In4PAsSb2 (Cm)
functional: revTPSS
remark: doubtful
density of states within about 0.2 eV of the Fermi level: 0.029 states/eV per atom

rhombohedral RhCu2Al2 (No. 160), in the unit cell of NiCu2Al2
functional: DFT-PBEsol
density of states within about 0.2 eV of the Fermi level: 0.435 states/eV per atom

CrB-type vanadium monoboride
functional: DFT (r2SCAN)
density of states within about 0.2 eV of the Fermi level: 0.282 states/eV per atom
mean Fermi velocity: 4.115 10⁵ m/s
melting point: 2983 K
expt.: melting point 2843 K

Ni2GeSi (Pmn21), on the lattice of Pd2GeSi
functional: DFT-PBEsol
density of states within about 0.2 eV of the Fermi level: 0.415 states/eV per atom

AuCu3-type YSn3 (No. 221)
functional: DFT (r2SCAN)
remark: doubtful
density of states within about 0.2 eV of the Fermi level: 0.467 states/eV per atom
mean Fermi velocity: 7.606 10⁵ m/s

rhombohedral SnSi4CGe4 (No. 160), at p = 3 GPa
functional: LAK
remark: doubtful
density of states within about 0.2 eV of the Fermi level: 0.048 states/eV per atom

FeCo3PtNi3 (P-4m2), +1.6% uniaxial strain along [001]
functional: vdW-DF-C09
density of states within about 0.2 eV of the Fermi level: 1.064 states/eV per atom
spin polarisation near the Fermi level: -61.30 %
largest spin moment on one atom: 2.616 μB

hexagonal NbSeTe (No. 187), in the unit cell of ReSeTe
functional: PBE+D3(BJ)
density of states within about 0.2 eV of the Fermi level: 1.092 states/eV per atom

tetragonal Ru7Co (No. 123), under uniaxial strain of -0.8% in the [001] direction
functional: DFT (r2SCAN)
density of states within about 0.2 eV of the Fermi level: 1.096 states/eV per atom
energy relative to the unstrained cell: 1.044 meV/atom
uniaxial stress, positive in tension: -2.938 GPa

elemental bismuth-IV (No. 64), -0.5% (001) biaxial strain
functional: DFT-PBE
density of states within about 0.2 eV of the Fermi level: 0.569 states/eV per atom
energy relative to the unstrained cell: 0.492 meV/atom
mean in-plane stress, positive in tension: -0.341 GPa

monoclinic FeNiS4 (No. 10), under uniaxial strain of +1% in the [100] direction
functional: DFT (LDA)
density of states within about 0.2 eV of the Fermi level: 0.550 states/eV per atom
energy relative to the unstrained cell: 0.816 meV/atom
uniaxial stress, positive in tension: 2.077 GPa

monoclinic Fe2CoNiB4 (No. 6)
functional: DFT-PBEsol
density of states within about 0.2 eV of the Fermi level: 0.526 states/eV per atom
spin polarisation near the Fermi level: -59.47 %
largest spin moment on one atom: 0.710 μB